Computed values

[LDA] monoclinic ZrO2 in P21/c, (010) surface, 5.2 Å film (remark: doubtful: it includes the strain energy of another functional's geometry): surface energy σ = 2.65 J/m²; vs experimental value: ZrO2 (monoclinic, P21/c): mean surface energy 3.4 J/m² (surface enthalpy, anhydrous surface, averaged over facets, calorimetry on nanoparticles)
[PBEsol] rock-salt magnesium monosulfide(001) slab in Fm-3m, thickness t = 13.1 Å (remark: doubtful: it includes the strain energy of another functional's geometry): surface energy σ = 0.51 J/m²
[PBE+D3] Cd3ZnS2Se2 in R3m, (11-20) surface, 10.3 Å film (remark: doubtful: it includes the strain energy of another functional's geometry): surface energy σ = 0.49 J/m²
[PBEsol] delafossite PdCoO2(11-20) slab in R-3m, thickness t = 7.0 Å: surface energy σ = 1.71 J/m²
[PBEsol+D3] rhombohedral ZnHgSeTe(11-20) slab in R3m, thickness t = 4.3 Å (remark: doubtful: it includes the strain energy of another functional's geometry): surface energy σ = 0.35 J/m²
[MACE-MPA-0 (machine-learned potential)] trigonal zinc silicon diphosphide(11-20) slab in P3m1, thickness t = 5.6 Å: surface energy σ = 0.43 J/m²
[PBE] orthorhombic Cd3SSeTe(010) slab in Imm2, thickness t = 6.6 Å: surface energy σ = 0.28 J/m²
[SCAN] rhombohedral PbSnSeTe(11-20) slab in R3m, thickness t = 8.8 Å (remark: doubtful: it includes the strain energy of another functional's geometry): surface energy σ = 0.25 J/m²
[LDA] tetragonal Ta2VC3(110) slab in I4/mmm, thickness t = 4.4 Å (remark: doubtful: it includes the strain energy of another functional's geometry): surface energy σ = 2.22 J/m²
[PET-OMat-S (machine-learned potential)] orthorhombic molybdenum digermanide(100) slab, thickness t = 12.6 Å: surface energy σ = 1.43 J/m²
[LDA] rhombohedral MgZnO2(10-10) slab in R-3m, thickness t = 4.4 Å (remark: doubtful: it includes the strain energy of another functional's geometry): surface energy σ = 2.34 J/m²
[PBE] rhombohedral NaHFCl(11-20) slab in R3m, thickness t = 8.1 Å: surface energy σ = 0.10 J/m²
[PBEsol] monoclinic W4Mo(100) slab in C2/m, thickness t = 19.3 Å: surface energy σ = 3.84 J/m²
[LDA] tetragonal MnFe(101) slab in P4/mmm, thickness t = 7.9 Å (remark: doubtful: it includes the strain energy of another functional's geometry): surface energy σ = 3.10 J/m²
[PET-OMat-S (machine-learned potential)] orthorhombic TiTaGe2(010) slab in Amm2, thickness t = 4.5 Å (remark: doubtful): surface energy σ = 1.39 J/m²
[r²SCAN] Al4PAs2Sb in P3m1, (11-20) surface, 8.2 Å film: surface energy σ = 0.65 J/m²